{"formula": "NbSiSb", "sg": "P4/nmm", "xc": "PET-MAD-S 1.6 (machine-learned potential)", "elastic stiffness constant C44 [GPa]": 111.0, "Poisson's ratio νH in the Hill approximation": 0.191, "polycrystalline longitudinal sound velocity [km s⁻¹]": 5.859, "polycrystalline transverse sound velocity [km s⁻¹]": 3.620, "elastic Debye temperature θD [K]": 451.1}
{"formula": "SnSi₅", "sg": "P3m1", "xc": "PET-MAD-S 1.6 (machine-learned potential)", "elastic stiffness constant C44 [GPa]": 39.24, "Poisson's ratio νH in the Hill approximation": 0.255, "empirical Vickers hardness estimate [GPa]": 6.703, "polycrystalline longitudinal sound velocity [km s⁻¹]": 6.486, "polycrystalline transverse sound velocity [km s⁻¹]": 3.720, "elastic Debye temperature θD [K]": 436.7}